Calculated properties

According to DFT-r2SCAN, an In atom (bonded to 5 O; 3.41 Å from the defect) at an O vacancy holding two H (charge +2; as one H on metal and a hydroxyl; the missing O was bonded to 2 In, 1 Ga and 1 Zn; nearest metals In at 2.2 Å, Zn at 2.2 Å, In at 2.3 Å, Ga at 2.3 Å and In at 3.4 Å) in In-Ga-Zn oxide (amorphous, 5:1:3 metal atomic ratio) (remark: not checked against measurements; a learned potential made the glass; without the cell's charged background, about 0.2 eV higher per unit of positive charge; with the core hole its sign may differ) has an initial-state contribution to the In 1s binding energy shift from the average over In atoms in the defect-free film of 0.09 eV and an initial-state chemical shift of the In 1s XPS binding energy from the same atom's defect-free value of 0.15 eV.
At the ωB97X-D3(BJ) level, the reactant complex of the gas-phase insertion Pt(MeCp)(CH3)3 + GeH2 → Pt(GeH2CH3)(MeCp)(CH3)2 (singlet) shows an entropy relative to the separated reactants at 298 K and 1 bar of -168.7 J/(mol K), a d(C–Ge) of the shorter extra bond linking the two reactants of 2.09 Å, a C–Ge Mayer bond order (shorter extra bond linking the reactants) of 0.70, a C–Ge bond length for the longer additional bond between the two reactants of 4.55 Å, a MBO(C–Ge) for the longer additional inter-reactant bond of 0.18 and a sum of Hirshfeld atomic charges Σq over the fragment from reactant 1 of 0.06 e.
At the RPBE//r2SCAN+rVV10 level, the ligand transfer F* + SiCl4 → Cl* + SiFCl3, which hands Cl to a top Ga atom (originally bonded to 3 F and 2 O) on fluorinated β-Ga2O3(010), with 11.6 F per nm² (1.37 nm² cell) (remark: not checked against measurements; the surface is metastable, as it has a lower form) shows an energy of the lowest-energy bound state located relative to the separated reactants of -0.29 eV.
According to r2SCAN+rVV10 with PBEsol's Born charges and ε∞, a coherent periodic TiO2/SnO2 multilayer in the anatase structure with (100)-oriented layers (3 and 1 cation planes in turn, stress-free, space group Pmma, the ideal anatase cell's axes, single domain at 0 K and fixed strain) (remark: this method missed its lab check) has a directionally averaged static relative permittivity ε_r of 45.5, a static dielectric constant perpendicular to the layers of 55.2, a static k-value in the a direction of 55.2, a static permittivity ε_b of 60.1 and a c-axis static dielectric constant of 21.3.